First-principles data

Within r2SCAN-D4//ωB97X-D3(BJ), electron-impact cracking of POI₂ gas to PI₂⁺ + O + 2e⁻ (remark: not checked against measurements) is found to have a thermochemical threshold at 0 K of 13.17 eV. Within r2SCAN+rVV10, a neutral C atom on Si's site in hydrogen-passivated silicon (001) surface with 2×1 periodicity (2.36 nm² cell) is found to have an average C–host bond length for C in the sixth atomic layer of 2.01 angstrom and a mean length of the C atom's bonds to the host (in the ninth atomic layer) of 2.01 Å. The reaction Hf(NEtMe)4 → HfC12H32N4(H)* (in which the surface's O-H bond parts, with what it took from the surface in brackets; Hf(NEtMe)4 = tetrakis(ethylmethylamido)hafnium) at a full inhibitor layer of (dimethylamino)trimethylsilane (bound by SiMe3(NMe2) + H* → SiC3H9* + C2H7N; 2.5 per nm²), less one molecule per cell, on amorphous HfO2 with 6.7 OH per nm² (1.19 nm² cell) was studied in r2SCAN+rVV10 (remark: one patch of a glass that a learned potential made), where its interatomic distance between the reacting nitrogen and hydrogen atoms at the transition state equals 1.29 angstrom, its interatomic distance between the reacting oxygen and hydrogen atoms at the transition state equals 1.22 angstrom and its interatomic distance between the reacting hafnium and oxygen atoms at the transition state equals 4.63 angstrom. Within rev-vdW-DF2, RuSi(110) (CsCl type, Ru/Si-terminated): cyclo[C(CH₂CH₃)(SiH)CHCHCHCH]* → cyclo[C(CH₂CH₃)(Si)CHCHCHCH]* + H* (remark: not checked against measurements) is found to have a reaction energy with each species adsorbed separately of 0.29 eV. Within r2SCAN-D4//ωB97X-D3(BJ), dissociative ionization of gaseous TeO₂(OH)₂ by electron impact to give TeO₂(OH) + OH⁺ + 2 e⁻ (remark: not checked against measurements) is found to have a thermochemical threshold at 0 K of 15.61 eV. Within detailed balance with unit sticking on RPBE//rev-vdW-DF2, AlCpI2 adsorbed on Al/Co-terminated CoAl(110) (remark: the same calculation in rev-vdW-DF2 missed its lab check on binding energies; a bond is so stretched that an adsorbate may be little more than its pieces; close to its periodic image, so may depend on the cell's size) is found to have a lg(k_des/s⁻¹) at T = 200 °C of -2.1, a lg(k_des/s⁻¹) at T = 300 °C of 1.7 and a lg(k_des/s⁻¹) at T = 400 °C of 4.3. An O atom (bonded to 2 In and 2 Zn at 1.98 to 2.16 Å) in amorphous oxide with a metal composition of In:Ga:Zn = 4:2:3 (defect-free, quenched sample 2) was studied in r2SCAN (remark: such values missed their lab check; a learned potential made the glass), where its C_Q(¹⁷O) equals 2.60 MHz and its EFG asymmetry parameter η equals 0.37. Within r2SCAN, a Ga atom (neighbours O at 1.81, 1.81 and 1.85 Å; nearest metal Zn at 2.62 Å; 2.45 Å from the defect) with the most spin in its sphere at an O vacancy holding one H (charge 0; as H on metal; the missing O was bonded to 3 In and 1 Ga; nearest metals In at 1.8 Å, In at 2.4 Å, Ga at 2.5 Å, In at 3.5 Å and In at 3.6 Å) in amorphous In-Ga-Zn oxide (In:Ga:Zn = 2:1:1) (remark: not checked against measurements; a learned potential made the glass; this method's Ga and In couplings were 30 to 70% too small in two measured radicals; the isotropic part lacks core polarization; this form is never the stable one in HSE06) is found to have a ⁶⁹Ga isotropic hyperfine coupling constant of 971 MHz, a principal value of A(⁶⁹Ga) with the smallest magnitude of 906 MHz, a gallium-69 principal hyperfine parameter A of intermediate magnitude of 909 MHz and a principal ⁶⁹Ga hyperfine coupling constant of largest magnitude of 1099 MHz.